Calculated properties

formula; space group; functional; number of electrons in occupied 5s states per In atom; DOS-weighted average of E − E_VBM over occupied In 5s states [eV]; number of electrons in occupied 5p states per In atom; number of electrons in occupied 4d states per Mo atom; DOS-weighted average of E − E_VBM over occupied Mo 4d states [eV]; number of electrons in occupied 4p states per Se atom
InMo4Se8; F-43m; r2SCAN; 1.0; -6.69; 1.6; 5.2; -2.41; 4.3